First-principles data

Q: What does DFT-r2SCAN give for Ba3Ti2O7 in Fmm2, no. 42?
A: The atomic volume is 14 Å³ per atom.

Q: What does DFT-r2SCAN give for Cu2HgSiSTe2Se in Cm, no. 8?
A: The atomic volume is 24 Å³ per atom.